GaZn₂PN₄ (I4̄, no. 82) | DFT (r2SCAN) (remark: signs depend on the cell's orientation) | piezoelectric tensor component e14 0.53 C m⁻² | piezoelectric tensor component e15 -0.05 C m⁻² | piezoelectric tensor component e31 -0.08 C m⁻² | piezoelectric tensor component e36 0.38 C m⁻²
vuagnatite (CaAlSiO₅H) | DFT (r2SCAN) (remark: signs depend on the cell's orientation) | piezoelectric tensor component e14 0.22 C m⁻² | piezoelectric tensor component e25 0.00 C m⁻² | piezoelectric tensor component e36 0.06 C m⁻²
MnHfSnO6 (P42nm) | r²SCAN+U and HSE06 (remark: signs depend on the cell's orientation) | piezoelectric tensor component e15 0.05 C m⁻² | piezoelectric tensor component e31 0.11 C m⁻² | piezoelectric tensor component e33 -0.13 C m⁻²
C₄H₂N₅O₆Rb (Pc, no. 7) | r²SCAN+rVV10 and r²SCAN (remark: signs depend on the cell's orientation) | piezoelectric tensor component e31 0.03 C m⁻² | piezoelectric tensor component e32 0.12 C m⁻² | piezoelectric tensor component e33 0.05 C m⁻² | piezoelectric tensor component e35 -0.03 C m⁻²
δ-gallium selenide | r²SCAN+rVV10 and r²SCAN (remark: signs depend on the cell's orientation) | piezoelectric tensor component e15 0.01 C m⁻² | piezoelectric tensor component e31 0.00 C m⁻² | piezoelectric tensor component e33 0.01 C m⁻²
CrGeMoO6 (P42nm) | r²SCAN+U and HSE06 (remark: signs depend on the cell's orientation) | piezoelectric tensor component e15 0.36 C m⁻² | piezoelectric tensor component e31 0.16 C m⁻² | piezoelectric tensor component e33 -0.34 C m⁻²
Na₃VO₄·3H₂O (R3, no. 146) | DFT (r2SCAN) (remark: signs depend on the cell's orientation) | piezoelectric tensor component e11 -0.14 C m⁻² | piezoelectric tensor component e14 0.03 C m⁻² | piezoelectric tensor component e15 -0.30 C m⁻² | piezoelectric tensor component e22 -0.27 C m⁻² | piezoelectric tensor component e31 -0.36 C m⁻² | piezoelectric tensor component e33 -0.44 C m⁻²
V₃LaO₉ (C222₁, no. 20) | DFT (r2SCAN) (remark: signs depend on the cell's orientation) | piezoelectric tensor component e14 -0.08 C m⁻² | piezoelectric tensor component e25 -0.05 C m⁻² | piezoelectric tensor component e36 0.08 C m⁻²
Ag3VTe4 (P-43m) | r²SCAN+rVV10 and r²SCAN (remark: signs depend on the cell's orientation) | piezoelectric tensor component e14 -0.18 C m⁻²
CrAl₃Ca₄SiBO₁₄ (P1, no. 1) | r²SCAN+U and HSE06 (remark: signs depend on the cell's orientation) | piezoelectric tensor component e21 0.11 C m⁻² | piezoelectric tensor component e22 0.11 C m⁻² | piezoelectric tensor component e23 0.23 C m⁻² | piezoelectric tensor component e24 0.19 C m⁻² | piezoelectric tensor component e25 0.33 C m⁻² | piezoelectric tensor component e26 -0.17 C m⁻²
BeCdSe₂ (Cm, no. 8) | DFT (r2SCAN) (remark: signs depend on the cell's orientation) | piezoelectric tensor component e31 -0.03 C m⁻² | piezoelectric tensor component e32 -0.03 C m⁻² | piezoelectric tensor component e33 0.01 C m⁻² | piezoelectric tensor component e35 -0.07 C m⁻²
α-CuNaPO₄ | r²SCAN and HSE06 (remark: signs depend on the cell's orientation) | piezoelectric tensor component e14 -0.14 C m⁻² | piezoelectric tensor component e25 0.04 C m⁻² | piezoelectric tensor component e36 -0.07 C m⁻²
chalcopyrite silver aluminum selenide | DFT (r2SCAN) (remark: signs depend on the cell's orientation) | piezoelectric tensor component e14 0.28 C m⁻² | piezoelectric tensor component e36 0.07 C m⁻²
LiZn(CO3)(OH) (Pmn21) | DFT (r2SCAN) (remark: signs depend on the cell's orientation) | piezoelectric tensor component e15 -0.05 C m⁻² | piezoelectric tensor component e24 -0.25 C m⁻² | piezoelectric tensor component e31 0.09 C m⁻² | piezoelectric tensor component e32 -0.75 C m⁻² | piezoelectric tensor component e33 -0.17 C m⁻²
SbSeS₅ (P1, no. 1) | r²SCAN+rVV10 and r²SCAN (remark: signs depend on the cell's orientation) | piezoelectric tensor component e21 -0.08 C m⁻² | piezoelectric tensor component e22 -0.13 C m⁻² | piezoelectric tensor component e23 -0.14 C m⁻² | piezoelectric tensor component e24 -0.09 C m⁻² | piezoelectric tensor component e25 0.05 C m⁻² | piezoelectric tensor component e26 0.03 C m⁻²
B₈O (Cm, no. 8) | DFT (r2SCAN) (remark: signs depend on the cell's orientation) | piezoelectric tensor component e31 0.00 C m⁻² | piezoelectric tensor component e32 0.02 C m⁻² | piezoelectric tensor component e33 0.09 C m⁻² | piezoelectric tensor component e35 -0.03 C m⁻²
CdMg₄Te₅ (P3m1, no. 156) | r²SCAN+rVV10 and r²SCAN (remark: signs depend on the cell's orientation) | piezoelectric tensor component e15 0.10 C m⁻² | piezoelectric tensor component e22 0.01 C m⁻² | piezoelectric tensor component e31 0.12 C m⁻² | piezoelectric tensor component e33 -0.24 C m⁻²
orthorhombic potassium dihydrogen phosphate | DFT (r2SCAN) (remark: signs depend on the cell's orientation) | piezoelectric tensor component e15 0.00 C m⁻² | piezoelectric tensor component e24 0.01 C m⁻² | piezoelectric tensor component e31 -0.09 C m⁻² | piezoelectric tensor component e32 -0.09 C m⁻² | piezoelectric tensor component e33 0.08 C m⁻²
MgIn2Te4 (I-4) | r²SCAN+rVV10 and r²SCAN (remark: signs depend on the cell's orientation) | piezoelectric tensor component e14 0.14 C m⁻² | piezoelectric tensor component e15 0.04 C m⁻² | piezoelectric tensor component e31 0.02 C m⁻² | piezoelectric tensor component e36 0.15 C m⁻²
Sr3Lu4O9 (R3) | DFT (r2SCAN) (remark: signs depend on the cell's orientation) | piezoelectric tensor component e11 -0.20 C m⁻² | piezoelectric tensor component e14 0.03 C m⁻² | piezoelectric tensor component e15 0.03 C m⁻² | piezoelectric tensor component e22 0.03 C m⁻² | piezoelectric tensor component e31 -0.02 C m⁻² | piezoelectric tensor component e33 -0.78 C m⁻²
Al₄Gd₄O₁₁ (Pm, no. 6) | r²SCAN and PBEsol (remark: signs depend on the cell's orientation) | piezoelectric tensor component e11 0.25 C m⁻² | piezoelectric tensor component e12 0.23 C m⁻² | piezoelectric tensor component e13 0.30 C m⁻² | piezoelectric tensor component e15 0.35 C m⁻² | piezoelectric tensor component e24 0.27 C m⁻² | piezoelectric tensor component e26 -0.34 C m⁻²
Li₈N₂Te (I4₁md, no. 109) | DFT (r2SCAN) (remark: signs depend on the cell's orientation) | piezoelectric tensor component e15 0.43 C m⁻² | piezoelectric tensor component e31 0.12 C m⁻² | piezoelectric tensor component e33 0.05 C m⁻²
Zn₄KSb₃O₁₂ (R3, no. 146) | DFT (r2SCAN) (remark: signs depend on the cell's orientation) | piezoelectric tensor component e11 -0.37 C m⁻² | piezoelectric tensor component e14 -0.05 C m⁻² | piezoelectric tensor component e15 0.06 C m⁻² | piezoelectric tensor component e22 0.20 C m⁻² | piezoelectric tensor component e31 0.09 C m⁻² | piezoelectric tensor component e33 -0.06 C m⁻²
Co₂VScSb₂ (Pmn2₁, no. 31) | DFT (r2SCAN) (remark: signs depend on the cell's orientation) | piezoelectric tensor component e15 1.20 C m⁻² | piezoelectric tensor component e24 -0.69 C m⁻² | piezoelectric tensor component e31 1.17 C m⁻² | piezoelectric tensor component e32 -0.76 C m⁻² | piezoelectric tensor component e33 0.31 C m⁻²
IrSF (P3m1, no. 156) | r²SCAN+rVV10 and r²SCAN (remark: signs depend on the cell's orientation) | piezoelectric tensor component e15 0.28 C m⁻² | piezoelectric tensor component e22 0.19 C m⁻² | piezoelectric tensor component e31 -0.48 C m⁻² | piezoelectric tensor component e33 -0.10 C m⁻²
Ba₆AsP₃ (R3, no. 146) | r²SCAN+rVV10 and r²SCAN (remark: signs depend on the cell's orientation) | piezoelectric tensor component e11 -0.02 C m⁻² | piezoelectric tensor component e14 0.00 C m⁻² | piezoelectric tensor component e15 0.05 C m⁻² | piezoelectric tensor component e22 0.00 C m⁻² | piezoelectric tensor component e31 0.01 C m⁻² | piezoelectric tensor component e33 0.12 C m⁻²
Li2ZnSnSe4 (Pc) | DFT (r2SCAN) (remark: signs depend on the cell's orientation) | piezoelectric tensor component e11 -0.16 C m⁻² | piezoelectric tensor component e12 0.10 C m⁻² | piezoelectric tensor component e13 0.12 C m⁻² | piezoelectric tensor component e15 -0.01 C m⁻² | piezoelectric tensor component e24 0.01 C m⁻² | piezoelectric tensor component e26 0.10 C m⁻²
AgNi2RuO6 (R3) | r²SCAN+U and HSE06 (remark: signs depend on the cell's orientation) | piezoelectric tensor component e11 -0.35 C m⁻² | piezoelectric tensor component e14 0.03 C m⁻² | piezoelectric tensor component e15 -0.24 C m⁻² | piezoelectric tensor component e22 0.22 C m⁻² | piezoelectric tensor component e31 -0.34 C m⁻² | piezoelectric tensor component e33 -0.83 C m⁻²
Ag2GaAlO4 (I-4) | DFT (r2SCAN) (remark: signs depend on the cell's orientation) | piezoelectric tensor component e14 0.42 C m⁻² | piezoelectric tensor component e15 0.01 C m⁻² | piezoelectric tensor component e31 -0.18 C m⁻² | piezoelectric tensor component e36 0.15 C m⁻²
ZnS (P3m1) | DFT (r2SCAN) (remark: signs depend on the cell's orientation) | piezoelectric tensor component e15 -0.08 C m⁻² | piezoelectric tensor component e22 -0.08 C m⁻² | piezoelectric tensor component e31 -0.09 C m⁻² | piezoelectric tensor component e33 0.16 C m⁻²
YBaGe₄N₇ (P6₃mc, no. 186) | DFT (r2SCAN) (remark: signs depend on the cell's orientation) | piezoelectric tensor component e15 -0.04 C m⁻² | piezoelectric tensor component e31 -0.21 C m⁻² | piezoelectric tensor component e33 0.35 C m⁻²
VTiO₄ (Pmn2₁, no. 31) | r²SCAN+U and HSE06 (remark: signs depend on the cell's orientation) | piezoelectric tensor component e15 -0.68 C m⁻² | piezoelectric tensor component e24 -0.02 C m⁻² | piezoelectric tensor component e31 -0.74 C m⁻² | piezoelectric tensor component e32 -0.51 C m⁻² | piezoelectric tensor component e33 -0.06 C m⁻²